DFT results

With PBEsol ΔSCF on r2SCAN+rVV10 geometries, we obtain for a surface O atom (bonded to Si, and to Zr of the adsorbate; 0.3 Å below the adsorbate-free surface's top heavy atom) beside the adsorbed product of the step O-SiMe3* + ZrCl4 → O-ZrCl3* + SiMe3Cl (earlier: SiMe3(NMe2) binds at O-H and loses NMe2 as HNMe2) on hydroxylated α-cristobalite SiO2(101) (single silanols, 4.9 OH/nm²) (surface coverage 0.61 nm⁻²) (remark: its lab check passed, but had no case like this; the product may have lower forms) a core-level O 1s binding energy (from the vacuum level of the adsorbate-free surface, calibrated to one measured line) of 537.25 eV and a core-level O 1s binding-energy shift (relative to the substrate's own line) of -0.69 eV.